Computed values

Compound	Case	Theory	Remark	Overall barrier (largest rise from any state to a later one, desorption included) [eV]
chlorinated monoclinic HfO2(-111), with 9.2 Cl per nm²	ligand transfer Cl* + HI → I* + HCl, which hands I to a top Hf atom (originally bonded to 4 O and 3 Cl), 1.31 nm² cell	HSE06-D3(BJ)//r²SCAN+rVV10	r2SCAN+rVV10 missed its lab check on barriers; a lower path may exist; includes the strain of a crowded layer; the product has a lower form; the saddle may be that of another motion	1.88